Within r²SCAN, GaSi3 (P-1) is found to have a computed energy gap of 0.0 eV.
LiMoO3 (Cc) was studied in r2SCAN+U, where its computed energy gap equals 0.4 eV.
Within HSE, monoclinic MoMnNaO$_4$F (C2/c) is found to have a computed energy gap of 3.2 eV.
BaNi2Fe2N4 (P21/m) was studied in r²SCAN, where its computed energy gap equals 0.0 eV.
monoclinic MnLaN$_2$ (C2) was studied in r²SCAN, where its computed energy gap equals 0.3 eV.
Within r2SCAN+U, tetragonal HgCuO$_2$ (P4$_1$2$_1$2) is found to have a computed energy gap of 1.5 eV.
Within r²SCAN, cubic HfLa$_2$O$_4$ (Fd$\bar{3}$m) is found to have a computed energy gap of 0.0 eV.
Within r²SCAN, triclinic MoCrYN$_4$ (P$\bar{1}$) is found to have a computed energy gap of 0.2 eV.
rhombohedral MgBaNa$_2$I$_6$ (R3) was studied in HSE, where its computed energy gap equals 4.5 eV.
orthorhombic BaS$_3$O$_9$ (Imm2) was studied in HSE, where its computed energy gap equals 4.0 eV.
Within r²SCAN, tetragonal Pd$_3$CoSe$_4$ (P4$_2$/m) is found to have a computed energy gap of 0.1 eV.
tetragonal GaThSi (I4$_1$md) was studied in HSE, where its computed energy gap equals 0.0 eV.
rhombohedral AlIn$_3$Fe$_2$CoO$_{10}$ (R3m) was studied in r2SCAN+U, where its computed energy gap equals 1.5 eV.
Within r²SCAN, FeN2 (Pa-3) is found to have a computed energy gap of 0.0 eV.
Within HSE, monoclinic NiCuF$_8$ (C2/c) is found to have a computed energy gap of 1.7 eV.
triclinic TaIn$_2$O$_5$ (P1) was studied in r²SCAN, where its computed energy gap equals 2.9 eV.
Within HSE, triclinic Sc$_4$PbCaK$_6$S$_{12}$ (P$\bar{1}$) is found to have a computed energy gap of 1.3 eV.
CaCr2Se4 (Fd-3m) was studied in HSE, where its computed energy gap equals 1.8 eV.
Within r2SCAN+U, CaMn2F6 (Immm) is found to have a computed energy gap of 4.7 eV.
Within HSE, rhombohedral ordered Na$_{0.75}$Li$_{0.25}$FeO$_3$ (R3) is found to have a computed energy gap of 2.3 eV.
Within HSE, Tl2PbIn2Te3 (I4cm) is found to have a computed energy gap of 0.0 eV.
monoclinic MoTiZn$_2$N$_4$ (Pc) was studied in r²SCAN, where its computed energy gap equals 0.1 eV.
Within r2SCAN+rVV10, triclinic MoGaTe$_2$ (P1) is found to have a computed energy gap of 0.0 eV.
monoclinic VPS$_3$ (C2/m) was studied in HSE, where its computed energy gap equals 2.8 eV.